L10 MnPd | r²SCAN | ω_max: 242 cm⁻¹ | mean phonon frequency: 163 cm⁻¹ | Debye temperature from the mean phonon frequency: 312 K | largest gap in the vibrational density of states (VDOS): 0 cm⁻¹ | ZPVE: 30.2 meV per atom | specific heat c_v at 298 K: 0.293 J/g·K
As2 Ba1 F22 Xe5 [#69] | r²SCAN | ω_max: 718 cm⁻¹ | frequency of the highest longitudinal optical (LO) mode at the Γ point: 718 cm⁻¹
Ca1 Fe3 O13 P3 [#11] | r²SCAN+U | ω_max: 1234 cm⁻¹ | frequency of the highest longitudinal optical (LO) mode at the Γ point: 1234 cm⁻¹ | mean phonon frequency: 471 cm⁻¹ | Debye temperature from the mean phonon frequency: 904 K | largest gap in the vibrational density of states (VDOS): 256 cm⁻¹ | ZPVE: 87.7 meV per atom
Hf3 Si2 [#127] | r²SCAN | ω_max: 418 cm⁻¹ | mean phonon frequency: 206 cm⁻¹ | Debye temperature from the mean phonon frequency: 395 K | largest gap in the vibrational density of states (VDOS): 141 cm⁻¹ | ZPVE: 38.3 meV per atom | specific heat c_v at 298 K: 0.191 J/g·K